Simulation summary

We ran a mean-field microkinetic model on rev-vdW-DF2 (worse than guessing on published processes) on the Co(iPr-DAD)2/purge/SiCl4/purge/H2/purge cycle for thermal ALD of CoSi2 on Co/Si-terminated CoSi2(110) (doses: 10 Pa for 2 s then 100 Pa for 10 s then 100 Pa for 10 s, with 5 s purges, iPr-dad: 1,4-diisopropyl-1,4-diazabutadiene) (remark: this model missed its lab check; the model has no sink for the precursor's carbon, so any that stays limits growth; some by-products' volatility is assumed; no growth of CoSi2, with solid Si3N4 favoured; that may be false, as this functional puts deposition too far uphill) and found that its net growth per cycle (GPC) of Co at 100 °C is 0.00 atoms/nm², its net growth per cycle (GPC) of Si at 100 °C is 0.00 atoms/nm², its net growth per cycle (GPC) of Co at 200 °C is 0.00 atoms/nm² and its net growth per cycle (GPC) of Si at 200 °C is 0.00 atoms/nm².
When thermal ALD of cobalt films on Co(0001) from CoH(PF3)4, with CH3CH2OH as the second reactant (doses: 10 Pa for 2 s then 100 Pa for 10 s, with 5 s purges) is calculated with a mean-field microkinetic model on r2SCAN+rVV10//rev-vdW-DF2 (worse than guessing on published processes) (remark: this model missed its lab check; saturation is unsure, as dense layers rebuild the surface; unlimited, CVD-like growth from an endless supply of gas, with solid C favoured; not yet steady), the net growth per cycle (GPC) of Co at 300 °C is 0.54 atoms/nm².